formula  space group  functional  result
VRhZn  P4/nmm  r2SCAN  electrons per atom (filled shells, V 3d) 3.9; band centre from the Fermi level (filled shells, V 3d) -2.48 eV; electrons per atom (filled shells, Rh 4d) 8.4; band centre from the Fermi level (filled shells, Rh 4d) -3.58 eV; electrons per atom (filled shells, Zn 3d) 10; band centre from the Fermi level (filled shells, Zn 3d) -7.92 eV
TiAu4  I4/m  r2SCAN  electrons per atom (filled shells, Ti 3d) 2.9; band centre from the Fermi level (filled shells, Ti 3d) -2.37 eV; electrons per atom (filled shells, Au 5d) 9.7; band centre from the Fermi level (filled shells, Au 5d) -5.14 eV